cleavage of the Ge-Ge linkage in Ge(OGeH3)2(GeH3)-GeH3, a cluster model of Ge beneath its native oxide, by aqueous HF2⁻, 3 further explicit waters, etchant at 1 mol/L, direct path with no adduct; PBE0-D3(BJ)/SMD//B3LYP-D4 (remark: this method missed its lab check); Gibbs free energy of association of the separated reactants into the reactant complex at 25 °C 24.3 kJ/mol; relative free energy of intermediate 1 from the separated reactants, bond broken and center carrying a new group, 25 °C 113.1 kJ/mol; ΔG(TS2, Ge–F formation + H transfer) vs. separated reactants at 25 °C 125.8 kJ/mol; relative Gibbs energy ΔG of INT2 (bond cleaved, incoming group bound to the central atom, 25 °C, separated reactants as zero) 122.2 kJ/mol; ΔG of the product complex vs. separated reactants (25 °C) 20.0 kJ/mol